zinc germanium dinitride (space group I-42d, tetragonal), neutral N vacancy (V_{N}), vs. pure elements, 32 atoms/cell
functional: PBEsol
formation energy: 2.89 eV

CaZnIn (space group Pnma), Cd substituting for In, 1 in 8
functional: r²SCAN
density of states within about 0.4 eV of the Fermi level: 0.393 states/eV per atom

Y3Zn2Ga, (110) film, about 8 Å thick, with Al for the outermost Ga
functional: HSEsol
work function: 3.79 eV

TiNi2Si2 (100) (space group P4/nmm, tetragonal), t_film = 7.1 Å
functional: PBEsol
surface energy: 2.17 J/m²

Ba2CaF6 (space group Immm, orthorhombic)
functional: HSE06
theoretical smallest direct gap: 8.698 eV

pyrite-type platinum dinitride, Ta substituting for Pt (Ta_{Pt}), sublattice concentration 1/8
functional: HSE06
remark: doubtful: it includes the strain energy of another functional's geometry
substitution energy: -0.22 eV

AuAl (space group P-31m, trigonal)
functional: r²SCAN
lattice constant a: 7.394 Å
lattice constant c: 4.782 Å

VP2O7 (space group P1, triclinic), neutral vanadium antisite on the P site, vs. pure elements, 40 atoms/cell
functional: r²SCAN
formation energy: -0.39 eV

TiNi2Cu (110) (space group P4/mmm, tetragonal), t_film = 10.7 Å
functional: vdW-DF3-opt1
remark: doubtful: it includes the strain energy of another functional's geometry
surface energy: 1.98 J/m²

ordered Ba0.8Ca0.2Te, slab cut parallel to the (11-20) plane, around 10 Å thick, {110} surface in the parent cubic setting, substitutional Sr on the outermost Ba sites
functional: HISS
electron affinity: 2.44 eV

CePdSb2 (space group P4/nmm, tetragonal)
functional: PBEsol
remark: doubtful: the average over energy may be far from the value at the Fermi level itself, and can even change the other way
density of states within about 0.4 eV of the Fermi level: 1.920 states/eV per atom

Cs2ReFBr5 (100) (space group I4mm, tetragonal), t_film = 7.5 Å
functional: r2SCAN+D3(BJ)
remark: not the ground state
ionization potential: 5.89 eV